First-principles data

Formula & Space group & System & Method & Remark & Result \\
\hline
intermetallic Ni7Mg & No. 225 & +1% (001) biaxial strain & MS-B86bl & doubtful & net magnetization 0.50 μB/atom \\
HfZrSe2Te2 & P-3m1 & -1% biaxial strain in the (0001) plane & vdW-DF-cx & - & near-Fermi-level density of states (DOS, window half-width ≈ 0.4 eV) 0.251 states/eV per atom \\
Ti2NbVO8 & P2/m & +1.5% biaxial strain in the (001) plane & PBEsol+DMFT & - & max. long-lived d moment (PM state) 1.920 μ_B; max. instantaneous d moment 2.156 μ_B \\
intermetallic Pd3Pt9Al4 & No. 38 & - & rSCAN & doubtful: it includes the strain energy of another functional's geometry & E_form -0.72 eV per atom \\